Simulation summary

With SOGGA, we obtain for MoTaCN (P31m, trigonal) (remark: doubtful: it includes the strain energy of another functional's geometry) a formation energy of -0.60 eV/atom. Calculations on Sr2IrZnC (P4/mmm, tetragonal) with r2SCAN yield a formation energy of -0.26 eV/atom. Calculations on ZnNS3 (C2/m, monoclinic) with rVV10 yield a formation energy of 0.07 eV/atom. With PBEsol, we obtain for Mn2SnSe4 (P2/m, monoclinic) (remark: doubtful: it relaxed to a cell whose proportions differ from the given one's by over 8%) a formation energy of -0.32 eV/atom. With WC, we obtain for Mo3AlCN (P-3m1) (remark: doubtful: it includes the strain energy of another functional's geometry) a formation energy of -0.15 eV/atom. Calculations on Ba2Mg3Ge (R-3m, rhombohedral) with SevenNet-0 (machine-learned potential) yield a formation energy of -0.24 eV/atom. Calculations on InAlPAs (P3m1, trigonal) with PBEsol yield a formation energy of -0.32 eV/atom. Calculations on RbNaCd2P2 (P4mm, tetragonal) with optB88-vdW yield a formation energy of -0.34 eV/atom. With PET-OMat-S (machine-learned potential), we obtain for Mg3AuCu2 (P-3m1) a formation energy of -0.27 eV/atom. With PBEsol+D3, we obtain for CsAgCdSe2 (Cmme, orthorhombic) (remark: doubtful: it includes the strain energy of another functional's geometry) a formation energy of -0.69 eV/atom. Calculations on TiCuB (P-3m1, trigonal) with LDA (remark: doubtful: it includes the strain energy of another functional's geometry) yield a formation energy of -0.46 eV/atom. Calculations on Hf2TiGeO8 (Cmm2, orthorhombic) with AM05 (remark: doubtful: it includes the strain energy of another functional's geometry) yield a formation energy of -2.83 eV/atom. Calculations on InGa4PBi4 (R3m, rhombohedral) with WC yield a formation energy of 0.06 eV/atom. With PBEsol, we obtain for TiNiAl2 (P4/mmm, tetragonal) a formation energy of -0.49 eV/atom. Calculations on Mg4Zn4S7Se (P3m1, trigonal) with r²SCAN+SOC yield a formation energy of -1.28 eV/atom. With MACE-MPA-0 (machine-learned potential), we obtain for Mg2PtAg (Fm-3m, cubic) a formation energy of -0.58 eV/atom. Calculations on Sc6In4GaSn (I4/mmm, tetragonal) with TM yield a formation energy of -0.55 eV/atom. Calculations on YAuTe2 (R-3m, rhombohedral) with HSE06 yield a formation energy of -1.03 eV/atom. Calculations on PdPt4Ag4 (I4/mmm, tetragonal) with SG4 yield a formation energy of 0.03 eV/atom. With PBEsol+D3, we obtain for Li2AuH5 (I4mm, tetragonal) a formation energy of -0.16 eV/atom. Calculations on In2GaAlSb4 (I-4) with PET-OMat-S+D3(BJ) (machine-learned potential) yield a formation energy of -0.05 eV/atom. Calculations on Cu2HgZrSe2Te2 (Fmm2) with LDA yield a formation energy of -0.36 eV/atom. Calculations on CaPdGeSi2 (I4mm, tetragonal) with RPA@r²SCAN yield a formation energy of -0.42 eV/atom. With revTPSS, we obtain for Sr6SnO8 (Fm-3m, cubic) (remark: doubtful: it includes the strain energy of another functional's geometry) a formation energy of -2.60 eV/atom.